* MgLa2SiO6 (space group I4/m): HSE06 theoretical smallest direct gap 5.112 eV
* BaAg4As2 (space group R-3m): OFR2 formation energy -0.4 eV/atom